Computed values

Calculations on Li2SrCaBi2 in #164 with r2SCAN+rVV10 shifted to the HSE06 gap yield a refractive index at 589 nm (across c) of 4.28 and a refractive index at 589 nm (along c) of 4.14.